First-principles data

Calculations on interstitial Os in diamond cubic Si [Fd-3m] (charge -1, spin 1/2, about D2d symmetry, nucleus: Os with 10 Si at 2.46 to 2.71 Å, part of the defect and with the most spin) with PBEsol on HSE06 geometries (remark: transition-metal guests' couplings missed their lab check; the orbital term is left out, and may be large; the isotropic part lacks core polarization) yield a dipolar hyperfine coupling constant T of ¹⁸⁹Os (A_∥ = A_iso + 2T) of -20.6 MHz.